Computed values

InSe monolayer, free-standing, with one top-side Se point vacancy and one Ni atom, adatom arriving from the upper side, at its relaxed position; r2SCAN+rVV10 (remark: this method missed its lab check); height above the sheet's mid-plane 2.50 Å
Si dangling bond (backed by three N) with added S near the interface of SiO2 on Si3N4, 2.0 angstroms inside the Si3N4 (amorphous) from interface 1; r2SCAN (remark: one site in one model; the glass itself may hold the carrier; a lower structure may be missing; the passivant also bonds to other atoms; the same calculation in HSE06 missed its lab check); transition level above valence band of amorphous Si3N4 (+1/0) 0.14 eV
isolated F⁰–As⁰ atom pair, CM-frame energies, classical scattering off the repulsive wall of the lowest electronic state found; scalar-relativistic r2SCAN (remark: not checked against measurements); momentum-transfer cross section (at 100 eV) 2.55 Å²; momentum-transfer cross section (at 300 eV) 1.55 Å²; momentum-transfer cross section (at 1000 eV) 0.733 Å²; momentum-transfer cross section (at 3000 eV) 0.331 Å²
gaseous Si(SiH3)F3, name: trifluoro(silyl)silane; B2GP-PLYP-D3(BJ)//ωB97X-D3(BJ) (remark: not checked against measurements; the ion is at best metastable); adiabatic electron affinity -0.13 eV; anion vertical detachment energy 1.38 eV